Calculated properties

CsCl-type AlPd by PBE → near-Fermi-level density of states (DOS, window half-width ≈ 0.2 eV) 0.322 states/eV per atom, average Fermi velocity 10.39 10⁵ m/s